Simulation summary

optB88-vdW//rev-vdW-DF2 gives the fragmentation of surface-bound MoO(OH)Cl2 into surface-bound MoOCl2 and OH on the silicon-terminated (10-11) face of MoSi2 in its hexagonal form (remark: the same calculation in rev-vdW-DF2 missed its lab check) an activation energy (Ea) relative to the adsorbed reactant state of 0.32 eV.
r²SCAN predicts that an interstitial O2 molecule in amorphous In-Ga oxide (In:Ga = 1:2) (charge -1, as a superoxide ion, with O bonded to In at 2.22 Å, and O bonded to Ga at 2.06 Å) (remark: a learned potential made the glass) has an O–O bond length of 1.324 angstrom, a maximum harmonic wavenumber ν̃_max of the defect atoms, host held fixed of 1186 cm-1 and a ⟨q_Bader⟩ of those O atoms of -0.38 e.
HSE gives the (Li_Zn + Hf_In) complex in InGaZnO4 [P2/m, no. 10] (with its cations ordered, in its lowest form at each charge) (remark: the pair may not be bound; the supercell may bias an open shell's anisotropy; not checked against measurements) a lowest principal value of the force dipole tensor at defect charge q = +2, Fermi level at the top of the valence band (positive when it dilates the crystal) of -3.3 eV, a middle principal elastic dipole moment at charge +2, Fermi level at VBM (sign convention: positive expands the crystal) of 2.2 eV and a highest elastic dipole principal value for the defect with charge +2, Fermi level at the top of the valence band (expansion positive) of 8.4 eV.
r²SCAN predicts that Ru [P63/mmc, no. 194] (under a constant hydrostatic pressure of 4 GPa, in shear on (0001) along [1-100], other stresses relaxed, stress and strain counted from the hydrostatic state) has a volumetric strain at a shear strain of 17.5% of 1.4 %.
RPBE//rev-vdW-DF2 gives the reaction BHCl2* → BCl2* + H* on W(110) (remark: not checked against measurements) a reaction energy for separately adsorbed reactants and products of 0.12 eV.
r²SCAN+rVV10 gives a free-standing (010) slab of monoclinic (P21/c) Hf0.5Zr0.5O2 with 6 cation layers (Hf and Zr in alternate planes, with 2 HCl taken up on each face per 27 Å² cell) (remark: not checked against measurements) a (d_1,2 − d_bulk)/d_bulk for cation planes numbered from the surface (mean over both sides of the slab) of -0.3 %, a (d_2,3 − d_bulk)/d_bulk for cation planes numbered from the surface (mean over both sides of the slab) of 0.3 % and a (d_3,4 − d_bulk)/d_bulk for cation planes numbered from the surface (mean over both sides of the slab) of 0.0 %.
r²SCAN predicts that wurtzite GaN has a maximum phonon frequency of 22.0 THz, a directionally averaged slow transverse sound velocity of 4.06 km s⁻¹, an angle-averaged fast transverse acoustic (FTA) wave speed of 4.36 km s⁻¹ and a directionally averaged longitudinal sound velocity of 7.63 km s⁻¹.
harmonic transition-state theory on RPBE//rev-vdW-DF2 predicts that the fragmentation of an adsorbed star-shaped C4 cluster into adsorbed CCC and a carbon adatom on iridium (111) (star-C4: three bare carbon atoms around a fourth) has a lg(k_fwd/s⁻¹) at 200 °C of 5.4, a lg(k_fwd/s⁻¹) at 300 °C of 6.8, a lg(k_fwd/s⁻¹) at 400 °C of 7.8 and a log10(k_rev/s⁻¹) at 300 °C, per site at unit coverages of 3.9.